Calculations on Rh3Si4 (Pnma, no. 62) with r2SCAN meta-GGA yield a ρλ along the worst axis of 106 ×10⁻¹⁶ Ω m².

Calculations on U2AsN2 (P-3m1, no. 164) with r2SCAN meta-GGA yield a ρλ along the worst axis of 55.9 ×10⁻¹⁶ Ω m² and a current spin polarisation P of 100 %.

Calculations on Ca3Rh2As4 (C2/m, no. 12) with r2SCAN meta-GGA yield a ρλ along the worst axis of 212 ×10⁻¹⁶ Ω m².

With r2SCAN meta-GGA, we obtain for TiCu2Zn2 (Immm, no. 71) a ρλ along the worst axis of 26.1 ×10⁻¹⁶ Ω m².